r2SCAN+U gives CaW2O6 (#12) a site moments (W) of 0.46 μB. r2SCAN+rVV10 predicts that Ag2GaSe3 (Cc) (remark: metallic, and in good metals electrons carry most of the heat) has a bulk over shear modulus of 6.49, a longitudinal sound speed of 3.51 km/s, a transverse sound speed of 1.25 km/s, a mean sound speed of 1.42 km/s, a Debye temperature of 145 K and a minimum lattice thermal conductivity of 0.39 W/(m K).